Simulation summary

Calculations on few-layer WS₂ (N = 6) with AbA BcB CaC BcB AbA BcB stacking (stacking sequence read from the bottom up, capital letters denote anions) with rev-vdW-DF2 with spin-orbit coupling (remark: not checked against measurements) yield a CBM weight on layer 5 from the bottom of 35 % and a CBM weight on layer 6 from the bottom of 11 %.

Calculations on 6-layer WSe₂ with AbA BcB CaC AbA BcB AbA stacking (stacking sequence read from the bottom up, capital letters denote anions) with rev-vdW-DF2 with spin-orbit coupling (remark: not checked against measurements) yield a CBM weight on layer 5 from the bottom of 2 % and a CBM weight on layer 6 from the bottom of 1 %.